DFT results

Zn3SeS2 (Cc) was studied in MPB, on r²SCAN with the gap of HSE06, where its min. pitch of two adjacent waveguides operating at 532 nm equals 634 nm.